{"compound": "ordered Si0.5Ge0.5", "space_group": "#51", "system": "under biaxial strain of -3% in the (100) plane", "method": "DFT-PBEsol", "d_max from Ge to its first coordination shell [Å]": 2.415, "lattice strain perpendicular to the (100) planes [%]": 1.917}